LiC (Immm), (010) face, 7.2 Å thick by DFT (PBEsol) => ionization energy 6.16 eV
MgTe, thin (110)-oriented layer, with a thickness of about 12 Å by r2SCAN meta-GGA => electron affinity 3.93 eV
Pt3Ag2 (C2/m) by r2SCAN meta-GGA => shortest interatomic distance 2.774 angstrom
Tl3VSe3S (R3m) by MACE-MPA-0 (machine-learned potential) => atomic volume 29.1 Å3/atom
rhombohedral Bi2Te3, isolated sheet, layer count 2 by DFT (PBEsol) => me* 0.08 m_0
AlGa3P4 (P-43m) by PBE0@PBE => calculated band gap Eg 2.92 eV
cubic VO, Sn_{V} center, substituted fraction x = 1/16 by r2SCAN meta-GGA => DOS within ~0.4 eV of EF 0.178 states/eV per atom, spin polarisation in the vicinity of the Fermi level -48.66 %, total spin moment ms of the cell 3.019 Bohr magnetons, largest local spin magnetic moment μ_spin 2.459 Bohr magnetons
Mg4SnSiO8 (F-43m), Sn_{Mg}× center, 28-atom supercell, elemental reference states by SevenNet-0 (machine-learned potential) => formation enthalpy 4.95 eV
Li2Si (R-3m), As_{Si} center, substituted fraction x = 1/8 by DFT (PBE) (remark: doubtful: it includes the strain energy of another functional's geometry) => energy of substitution -0.99 eV
HfTi2N3 (P2/m) by MACE-MPA-0 (machine-learned potential) => Voigt–Reuss–Hill shear modulus 142.8 GPa, Young's modulus (Voigt–Reuss–Hill average) 361.2 GPa, νH 0.265
InGaAl2N4 (I-4) by r²SCAN+D3(BJ) => atomic volume 11.7 Å3/atom
Cd4Te3Se (R3m), neutral Te vacancy, under -3% of biaxial strain in the (111) plane, 32-atom cell, from the pure elements by PW91 (remark: doubtful: it includes the strain energy of another functional's geometry) => formation enthalpy 0.69 eV
ZrRuN2 (R-3m) by DFT (PBEsol) => a 3.286 angstrom, lattice parameter c 13.26 angstrom, volumetric mass density 8.849 g/cm³, mean NN distance 2.173 angstrom, shortest interatomic distance 2.148 angstrom
LuSc2N3 (P-3m1) by DFT (PBEsol) => incompressibility 201 GPa
Li2TaNbO6 (R-3), (11-20) face, 10.4 Å thick by HSE06@PBE (remark: doubtful: the cells may differ in a second way, such as a distortion that only some of them made, so their differences needn't come from the stated change) => ionization energy 8.03 eV
TiRe2 (P63/mmc) by DFT (PBEsol) => formation energy -0.18 eV per atom